Simulation summary

1. rhombohedral Al<sub>6</sub>Co (R-3m, No. 166): PET-OMat-S (machine-learned potential) volume per atom 15 Å³/atom
2. WP (Fm-3m): MS1 density of electronic states g(E) within roughly 0.2 eV on either side of the Fermi level 0.998 states/eV per atom, Fermi-surface average of v<sub>F</sub> 5.843 10⁵ m/s, energy difference ΔE with respect to the Pnma phase 885.6 meV per atom
3. trigonal Hf<sub>2</sub>NbCr<sub>3</sub>N<sub>6</sub> (P3m1, No. 156), at 10 GPa: HSEsol maximum local spin moment 2.637 Bohr magnetons
4. trigonal GaIn<sub>5</sub>P<sub>3</sub>Sb<sub>3</sub> (P3m1, No. 156): PET-MAD-S 1.6 (machine-learned potential) elastic constant C<sub>44</sub> 22.53 GPa, Hill-averaged Poisson ratio 0.292, estimated Vickers hardness (empirical correlation) 3.855 GPa, polycrystalline longitudinal sound velocity 4.072 km s⁻¹, v<sub>t</sub> (polycrystal) 2.208 km s⁻¹, Debye characteristic temperature from elastic data 238.4 K
5. Ta4MoRuC2N4 (Cm), +1.5% biaxial strain in the (001) plane, other dimensions held: hybrid DFT (HSE06) density of electronic states g(E) within roughly 0.4 eV on either side of the Fermi level 0.254 states/eV per atom
6. C40 VSi<sub>2</sub>, +1% uniaxial strain along [0001]: DFT-PBEsol computed energy gap 0.0 eV [measured: unstrained VSi2 (P6222): band gap = 0 eV (a metal, no gap)]
7. rhombohedral AlCr<sub>2</sub>ScO<sub>6</sub> (R3, No. 146), +1.6% uniaxial strain along [0001]: MGGAC maximum local spin moment 2.873 Bohr magnetons
8. rhombohedral Ge<sub>5</sub>Te<sub>6</sub> (R-3m, No. 166): optB88-vdW (remark: doubtful: it includes the strain energy of another functional's geometry) heat of formation -0.1 eV per atom
9. antiperovskite Yb3AlC (Pm-3m): DFT (r2SCAN) (remark: doubtful: two programs disagree under PBEsol) volume per atom 24 Å³/atom
10. cubic FeH<sub>3</sub> (Pm-3m, No. 221): rSCAN total magnetic moment per atom 0.2 Bohr magnetons per atom
11. cubic YLiCs<sub>2</sub>I<sub>6</sub> (Fm-3m, No. 225), -1% uniaxial strain along [110]: DFT-PBEsol strain-induced change in total energy 0.310 meV per atom, axial stress under uniaxial loading (tensile positive) -0.233 GPa
12. Cu2ZnSiSe4 (Pmn21), at 2 GPa: DFT (LDA) computed E<sub>g</sub>^dir 0.498 eV [measured: Cu2ZnSiSe4 (wurtz-stannite, Pmn21) at ambient pressure: smallest direct gap = 2.35 eV (300 K)]
13. BiSeO (I4/mmm): DFT-PBEsol (remark: without LO-TO splitting) maximum zone-center phonon frequency (no LO-TO splitting) 389 cm⁻¹
14. trigonal Sn<sub>2</sub>Al<sub>2</sub>BaO<sub>8</sub> (P-3, No. 147): HSEsol computed energy gap 4.4 eV
15. rhombohedral CuCN<sub>2</sub> (R-3m, No. 166), -1.5% uniaxial strain along [0001]: MACE-MPA-0 (machine-learned potential) strain-induced change in total energy 1.531 meV per atom, axial stress under uniaxial loading (tensile positive) -3.206 GPa
16. cubic CuLi<sub>7</sub> (Fm-3m, No. 225): SevenNet-0 (machine-learned potential) lowest optical phonon frequency at Γ (imaginary shown as negative) 84.21 cm⁻¹